Ti₂Ba₃S₇ (space group I4/mmm), at 0.5 GPa by PBEsol → dilatation ΔV/V -0.726 %
Ga₄BP₄Sb (space group R3m), at 9 GPa by r²SCAN → dilatation ΔV/V -8.732 %
ordered Mg₀.₅Zn₀.₅O (space group R3m), at 10 GPa by r²SCAN → dilatation ΔV/V -6.110 %
2H-WS2 (space group P63/mmc), at 2 GPa by r2SCAN+D3(BJ) → dilatation ΔV/V -3.512 %
N (space group Immm), at 6 GPa by r2SCAN+D3(BJ) → dilatation ΔV/V -32.00 %
CuCs₅O₂Te (space group P4/mmm), at 0.5 GPa by r²SCAN → dilatation ΔV/V -2.379 %
ScAlN2 (space group R3m), at 12 GPa by r²SCAN → dilatation ΔV/V -6.090 %
Li₂NaBrI₂ (space group I4/mmm), at 3 GPa by r²SCAN → dilatation ΔV/V -10.56 %
gamma-InSe (space group R3m), at 2 GPa by r2SCAN+D3(BJ) → dilatation ΔV/V -5.956 %
ordered Sn₀.₃₇₅Si₀.₆₂₅ (space group R3m), at 4 GPa by r²SCAN → dilatation ΔV/V -5.026 %
Ga₃CuAs₂Se₂ (space group P4̄m2), at 1.5 GPa by HSE06 → dilatation ΔV/V -2.069 %
Mo₅V₃ (space group P4/mmm), at 8 GPa by r²SCAN → dilatation ΔV/V -3.017 %
AlGaB₂N₄ (space group R3m), at 3 GPa by r²SCAN → dilatation ΔV/V -1.142 %
InCu₂TlCl₆ (space group R3̄), at 1 GPa by HSE06 → dilatation ΔV/V -5.330 %
stannite Cu2ZnSiTe4 (space group I-42m), at 1.5 GPa by HSE06 → dilatation ΔV/V -2.617 %
KAgF6 (space group R-3m), at 6 GPa by r²SCAN → dilatation ΔV/V -14.41 %
MgSe (space group P42/mnm), at 3 GPa by HSE06 → dilatation ΔV/V -6.032 %
NbLi₃O₄ (space group I4/mmm), at 1.5 GPa by r²SCAN → dilatation ΔV/V -1.391 %
C₅N₄ (space group R3c), at 0.5 GPa by HSE06+D3 → dilatation ΔV/V -5.394 %
Al₂B₃As₃Sb₂ (space group Imm2), at 8 GPa by r²SCAN (remark: doubtful: the k-mesh, or the interpolation on it, may be too coarse) → dilatation ΔV/V -8.088 %
gamma′-GaSe (space group R-3m), at 3 GPa by HSE06+D3 → dilatation ΔV/V -8.710 %
CdZnCuMgSe₄ (space group I4̄), at 6 GPa by r²SCAN → dilatation ΔV/V -8.248 %
LiCd2AlSe4 (space group I-4), at 8 GPa by r²SCAN → dilatation ΔV/V -12.32 %
In₂Hf₂N (space group R3̄m), at 8 GPa by r²SCAN → dilatation ΔV/V -5.715 %
AlTe (space group R3m), at 6 GPa by r2SCAN+D3(BJ) → dilatation ΔV/V -13.87 %
Zr₂HfSe₃Te₃ (space group P3m1), at 4.5 GPa by r2SCAN+D3(BJ) → dilatation ΔV/V -10.29 %
scheelite-type WBaO₄ (space group I4₁/a), at 3 GPa by r²SCAN → dilatation ΔV/V -4.229 %
ordered Mg₀.₈Zn₀.₂O (space group R3̄m), at 6 GPa by r²SCAN → dilatation ΔV/V -3.149 %
NiAs-type TiAs (space group P63/mmc), at 8 GPa by r²SCAN → dilatation ΔV/V -5.610 %
GaIn₃Se₂S₂ (space group R3m), at 1.5 GPa by r2SCAN+D3(BJ) → dilatation ΔV/V -4.509 %
ordered In₀.₅Ga₀.₅N (space group P3m1), at 3 GPa by r²SCAN → dilatation ΔV/V -1.797 %
Sc₃C₂ (space group P3̄m1), at 15 GPa by r²SCAN → dilatation ΔV/V -20.23 %